LDA gives NiAs-type chromium arsenide a magnetic moment of 1.06 μB per atom. In the lab, CrAs (zincblende, F-43m) shows a saturation moment per atom of 1.5 μB (film, 300 K, epitaxial on GaAs(001), field in plane, SQUID magnetometry).